We ran r²SCAN on the 12 non-hydroxyl O atoms (those within 4 Å of the defect) at interstitial H (charge +1; as a hydroxyl; nearest metals Ga at 2.5 Å, Ga at 2.6 Å, Ga at 2.7 Å, In at 2.8 Å and Zn at 2.8 Å) in InGaZnO4 (amorphous, quench rate = 270 K/ps) (remark: not checked against measurements; a learned potential made the glass; without the cell's charged background, about 0.2 eV higher per unit of positive charge) and found that its mean initial-state chemical shift in O 1s binding energy with respect to the same sites in the defect-free host is 0.12 eV.